HSE06 on r2SCAN geometries predicts that an O atom (bonded to 2 Ga and 1 Zn; 2.35 Å from the defect) at an O vacancy holding one H (charge -1; as H on metal; the missing O was bonded to 1 In and 2 Ga; nearest metals Ga at 1.6 Å, In at 2.1 Å, Ga at 2.5 Å, Zn at 3.4 Å and In at 3.5 Å) in amorphous InGaZnO4 of low density (5.53 g/cm³) (remark: such values missed their lab check; a learned potential made the glass; metals trap two of the electrons, and in HSE06 such forms are almost never as stable as charge +1; includes a lasting rearrangement of the glass) has a ¹⁷O QCC (C_Q) of 5.30 MHz.